compound & symmetry & theory & superconducting temperature by isotropic Eliashberg theory [K] \\
\hline
DyPtIn & P-62m & isotropic Eliashberg theory in r²SCAN & 3.4 \\